Rh7B3 (P63mc), r2SCAN structure; r2SCAN + Boltzmann transport with a constant mean free path (remark: this method missed its lab check; the bands' parts of the mean Hall coefficient nearly cancel, so unequal scattering could change even its sign); apparent carrier density from the size of the mean Hall coefficient at 295 K 6.87 ×10²² cm⁻³; Hall mobility at 295 K per nm of mean free path 0.632 cm²/(V s)
the reaction CH3CH(CH3)NCCH2* → CH3C(CH3)NCCH2* + H* on Si-terminated CoSi2(111); harmonic transition-state theory on r2SCAN+rVV10//rev-vdW-DF2 (remark: the same calculation in rev-vdW-DF2 missed its lab check on barriers); log10 of the forward rate constant in s⁻¹ (200 °C) 0.8; log10 of the forward rate constant in s⁻¹ (300 °C) 2.9; log10 of the forward rate constant in s⁻¹ (400 °C) 4.4; log10 of the backward rate constant in s⁻¹ (300 °C, per site at unit coverages) 5.8; log10 of the reaction probability per collision from the gas (300 °C) 0.0
α-cristobalite SiO₂(101) with a single-silanol density of 4.9 nm⁻², band of the O-H stretch of OH bonded to Hf and Si (one mode per cell) at the reacting site before the step Hf-O-H* + ZrCl4 → Hf-O-ZrCl3* + HCl (earlier: HfCl4 binds at O-H and loses Cl as HCl, then H2O replaces the grafted group's Cl with OH, releasing HCl (three times)), 1.6 nm² surface cell; r2SCAN+rVV10; mean length of the stretching bonds 0.969 Å; Cartesian force constant between the bond's two atoms (along the bond) 46.2 eV/Å²
4H-SiC (space group P6₃mc) in which Ga replaces 2.08% of the Si atoms (1.0×10²¹ cm⁻³), periodic array of neutral dopants, site beside 4 C (hexagonal), at the undoped r2SCAN lattice, a competing form, moved to the site beside 4 C (quasi-cubic), site symmetry 3m; r2SCAN (remark: not checked against measurements); energy relative to the preferred form with site symmetry 3m 0.06 eV; mean nearest-neighbor distance of Ga 1.998 Å; shortest nearest-neighbor distance of Ga 1.996 Å; longest nearest-neighbor distance of Ga 1.998 Å; displacement of Ga from the lattice site 0.01 Å